[DFT-LDA] ScZrRuIn (space group P4mm), (110) surface, 6.8 Å film: calculated bandgap = 0.00 eV
[HSE06 hybrid DFT] Bi2 O6 U1 (space group P-3m1), (11-20)-oriented surface, 3.9 Å thick layer: calculated bandgap = 3.85 eV